Computed values

an isolated pair of neutral O and S atoms, lowest electronic state found, classical scattering by the repulsive part of the potential, O striking S at rest, by laboratory energy by scalar-relativistic r²SCAN (remark: not checked against measurements) → −(1/N)(dE/dx)_n at E = 150 eV 132 eV Å², −(1/N)(dE/dx)_n at E = 450 eV 233 eV Å², −(1/N)(dE/dx)_n at E = 1499 eV 322 eV Å², −(1/N)(dE/dx)_n at E = 4497 eV 383 eV Å²
pair of neutral N and Xe atoms in vacuum, N → Xe (at rest), vs. E_lab, classical scattering on the repulsive part of V(r), lowest state found by scalar-relativistic r²SCAN (remark: not checked against measurements) → −(1/N)(dE/dx)_n at E = 111 eV 61.7 eV Å², −(1/N)(dE/dx)_n at E = 332 eV 107 eV Å², −(1/N)(dE/dx)_n at E = 1107 eV 168 eV Å², −(1/N)(dE/dx)_n at E = 3320 eV 224 eV Å²
an isolated pair of neutral Li and Se atoms, lowest electronic state found, classical scattering by the repulsive part of the potential, Li striking Se at rest, by laboratory energy by scalar-relativistic r²SCAN (remark: not checked against measurements) → −(1/N)(dE/dx)_n at E = 109 eV 28.4 eV Å², −(1/N)(dE/dx)_n at E = 326 eV 43.7 eV Å², −(1/N)(dE/dx)_n at E = 1088 eV 58.1 eV Å², −(1/N)(dE/dx)_n at E = 3264 eV 64.9 eV Å²
pair of neutral La and Hg atoms in vacuum, La → Hg (at rest), vs. E_lab, classical scattering on the repulsive part of V(r), lowest state found by scalar-relativistic r²SCAN (remark: not checked against measurements) → −(1/N)(dE/dx)_n at E = 169 eV 489 eV Å², −(1/N)(dE/dx)_n at E = 508 eV 961 eV Å², −(1/N)(dE/dx)_n at E = 1692 eV 1890 eV Å², −(1/N)(dE/dx)_n at E = 5077 eV 3200 eV Å²
pair of neutral Y and Ta atoms in vacuum, Ta → Y (at rest), vs. E_lab, classical scattering on the repulsive part of V(r), lowest state found by scalar-relativistic r²SCAN (remark: not checked against measurements) → −(1/N)(dE/dx)_n at E = 304 eV 662 eV Å², −(1/N)(dE/dx)_n at E = 911 eV 1300 eV Å², −(1/N)(dE/dx)_n at E = 3035 eV 2480 eV Å², −(1/N)(dE/dx)_n at E = 9106 eV 4130 eV Å²
pair of neutral S and K atoms in vacuum, S → K (at rest), vs. E_lab, classical scattering on the repulsive part of V(r), lowest state found by scalar-relativistic r²SCAN (remark: not checked against measurements) → −(1/N)(dE/dx)_n at E = 182 eV 306 eV Å², −(1/N)(dE/dx)_n at E = 546 eV 530 eV Å², −(1/N)(dE/dx)_n at E = 1820 eV 765 eV Å², −(1/N)(dE/dx)_n at E = 5460 eV 992 eV Å²
pair of neutral K and Hf atoms in vacuum, Hf → K (at rest), vs. E_lab, classical scattering on the repulsive part of V(r), lowest state found by scalar-relativistic r²SCAN (remark: not checked against measurements) → −(1/N)(dE/dx)_n at E = 557 eV 711 eV Å², −(1/N)(dE/dx)_n at E = 1670 eV 1290 eV Å², −(1/N)(dE/dx)_n at E = 5565 eV 2300 eV Å², −(1/N)(dE/dx)_n at E = 16695 eV 3590 eV Å²
pair of neutral B and Se atoms in vacuum, Se → B (at rest), vs. E_lab, classical scattering on the repulsive part of V(r), lowest state found by scalar-relativistic r²SCAN (remark: not checked against measurements) → −(1/N)(dE/dx)_n at E = 831 eV 393 eV Å², −(1/N)(dE/dx)_n at E = 2492 eV 626 eV Å², −(1/N)(dE/dx)_n at E = 8305 eV 938 eV Å², −(1/N)(dE/dx)_n at E = 24916 eV 1130 eV Å²
pair of neutral Fe and Lu atoms in vacuum, Fe → Lu (at rest), vs. E_lab, classical scattering on the repulsive part of V(r), lowest state found by scalar-relativistic r²SCAN (remark: not checked against measurements) → −(1/N)(dE/dx)_n at E = 132 eV 182 eV Å², −(1/N)(dE/dx)_n at E = 396 eV 364 eV Å², −(1/N)(dE/dx)_n at E = 1319 eV 721 eV Å², −(1/N)(dE/dx)_n at E = 3958 eV 1200 eV Å²
pair of neutral Si and Pt atoms in vacuum, Pt → Si (at rest), vs. E_lab, classical scattering on the repulsive part of V(r), lowest state found by scalar-relativistic r²SCAN (remark: not checked against measurements) → −(1/N)(dE/dx)_n at E = 795 eV 682 eV Å², −(1/N)(dE/dx)_n at E = 2384 eV 1300 eV Å², −(1/N)(dE/dx)_n at E = 7946 eV 2290 eV Å², −(1/N)(dE/dx)_n at E = 23839 eV 3480 eV Å²
pair of neutral V and Ir atoms in vacuum, V → Ir (at rest), vs. E_lab, classical scattering on the repulsive part of V(r), lowest state found by scalar-relativistic r²SCAN (remark: not checked against measurements) → −(1/N)(dE/dx)_n at E = 127 eV 166 eV Å², −(1/N)(dE/dx)_n at E = 380 eV 332 eV Å², −(1/N)(dE/dx)_n at E = 1265 eV 644 eV Å², −(1/N)(dE/dx)_n at E = 3795 eV 1050 eV Å²
isolated neutral Rb–Rb diatomic system, lowest electronic state found, classical scattering by the repulsive part of the potential, Rb striking Rb at rest, by laboratory energy by scalar-relativistic r²SCAN (remark: not checked against measurements) → −(1/N)(dE/dx)_n at E = 200 eV 538 eV Å², −(1/N)(dE/dx)_n at E = 600 eV 926 eV Å², −(1/N)(dE/dx)_n at E = 2000 eV 1550 eV Å², −(1/N)(dE/dx)_n at E = 6000 eV 2440 eV Å²
an isolated pair of neutral Xe and Hg atoms, lowest electronic state found, classical scattering by the repulsive part of the potential, Hg striking Xe at rest, by laboratory energy by scalar-relativistic r²SCAN (remark: not checked against measurements) → −(1/N)(dE/dx)_n at E = 253 eV 740 eV Å², −(1/N)(dE/dx)_n at E = 758 eV 1450 eV Å², −(1/N)(dE/dx)_n at E = 2528 eV 2820 eV Å², −(1/N)(dE/dx)_n at E = 7583 eV 4710 eV Å²
pair of neutral Y and Ag atoms in vacuum, Ag → Y (at rest), vs. E_lab, classical scattering on the repulsive part of V(r), lowest state found by scalar-relativistic r²SCAN (remark: not checked against measurements) → −(1/N)(dE/dx)_n at E = 221 eV 525 eV Å², −(1/N)(dE/dx)_n at E = 664 eV 1010 eV Å², −(1/N)(dE/dx)_n at E = 2213 eV 1950 eV Å², −(1/N)(dE/dx)_n at E = 6640 eV 3100 eV Å²
an isolated pair of neutral Ni and Pt atoms, lowest electronic state found, classical scattering by the repulsive part of the potential, Pt striking Ni at rest, by laboratory energy by scalar-relativistic r²SCAN (remark: not checked against measurements) → −(1/N)(dE/dx)_n at E = 432 eV 653 eV Å², −(1/N)(dE/dx)_n at E = 1297 eV 1280 eV Å², −(1/N)(dE/dx)_n at E = 4324 eV 2470 eV Å², −(1/N)(dE/dx)_n at E = 12971 eV 4190 eV Å²
pair of neutral N and Sn atoms in vacuum, N → Sn (at rest), vs. E_lab, classical scattering on the repulsive part of V(r), lowest state found by scalar-relativistic r²SCAN (remark: not checked against measurements) → −(1/N)(dE/dx)_n at E = 112 eV 61.8 eV Å², −(1/N)(dE/dx)_n at E = 335 eV 107 eV Å², −(1/N)(dE/dx)_n at E = 1118 eV 175 eV Å², −(1/N)(dE/dx)_n at E = 3354 eV 233 eV Å²